When Ba2LaNbO6 (C2/m, #12) (ε_biax = -1.6% in the (010) plane) is calculated with DFT-r2SCAN, the longest distance from La to its first shell of neighbours is 2.385 Å and the strain normal to the (010) plane is 1.440 %.